compound & symmetry & system & theory & remark & result \\
\hline
beta-Ga$_2$O$_3$ & C2/m, No. 12 & carbon-nitrogen pair (C$_{O}$–N$_{O}$), charge 0, spin 1/2, on the O site with 3 Ga at a mean 1.87 Å and the O site with 3 Ga at a mean 1.87 Å, about Cs symmetry, nucleus: Ga with 3 O at 1.83 to 1.86 Å and 1 C at 2.05 Å, 2.05 Å from the atom with the most spin, mean of 2 alike & r2SCAN on HSE06 geometries & this charge is never the stable one; the isotropic part lacks core polarization; in a test radical the isotropic part was over 25% off the all-electron value & ⁶⁹Ga isotropic hyperfine coupling 394 MHz; ⁶⁹Ga anisotropic hyperfine parameter b (A∥ = a + 2b) 34.2 MHz \\
amorphous phase of InGaZnO$_4$ (3 K/ps quench) & - & O atom (of a hydroxyl; neighbours In at 2.17 Å (which has 6 O), In at 2.18 Å (6 O), In at 2.37 Å (4 O); H at 0.990 Å; 0.99 Å from the defect) at interstitial H (charge -1; as a hydroxyl; nearest metals Zn at 2.2 Å, In at 2.6 Å, Ga at 2.6 Å, In at 2.7 Å and In at 2.8 Å) & r2SCAN ΔSCF & a learned potential made the glass; metals trap two of the electrons, and in HSE06 such forms are almost never as stable as charge +1; includes a lasting rearrangement of the glass; without the cell's charged background, about 0.2 eV higher per unit of positive charge & O 1s chemical shift in binding energy, referenced to the average of all O sites in the defect-free film 1.20 eV \\
gas-phase reaction Rh(MeCp)(cod) → Rh(MeCp) + cod & - & cod: 1,5-cyclooctadiene & a collision-limit estimate on ωB97M-V//PBE0-D3(BJ) & not checked against measurements; unsure, as CCSD(T) disagrees & log10(k∞,max/s⁻¹) at 200 °C -15.9; log10(k∞,max/s⁻¹) at 300 °C -9.4; log10(k∞,max/s⁻¹) at 400 °C -4.8 \\
reactant complex of the gas-phase abstraction Cu(iPr-amd) + OH → Cu(CH3CH(CH3)NC(CH3)NC(CH3)CH3) + H2O & - & doublet; iPr-amd: N,N'-diisopropylacetamidinate & ωB97M-V//ωB97X-D3(BJ) & not checked against measurements & relative enthalpy ΔH at 298 K (isolated reactants taken as zero) -281.2 kJ/mol \\